Computed values

Task: estimate the LAK result for the W-Mo-Ru-Rh compound WMoRu₄Rh₂ (Amm2).
Answer: density of states within about 0.2 eV of the Fermi level 0.591 states/eV per atom

Task: estimate the PBEsol result for the Pd-Ga compound PdGa (P2₁3).
Answer: longitudinal speed of sound in a polycrystal 4.880 km/s, transverse speed of sound in a polycrystal 2.483 km/s and elastic Debye temperature 339.6 K